First-principles data

At the transition-state theory with Eckart tunneling on r²SCAN-D4//ωB97X-D3(BJ) level, the gas-phase insertion SiCl(CH3)3 + SiH2 → CH3Si(CH3)2SiH2Cl (remark: the same calculation in ωB97M-V missed its lab check on rates; overstated, as the saddle lies below the reactants; may be far slower at low pressure) shows a log10 of the rate constant in cm³ molecule⁻¹ s⁻¹ (100 °C, high-pressure limit) of -10.4, a log10 of the rate constant in cm³ molecule⁻¹ s⁻¹ (200 °C, high-pressure limit) of -11.1, a log10 of the rate constant in cm³ molecule⁻¹ s⁻¹ (300 °C, high-pressure limit) of -11.6 and a log10 of the rate constant in cm³ molecule⁻¹ s⁻¹ (400 °C, high-pressure limit) of -11.9.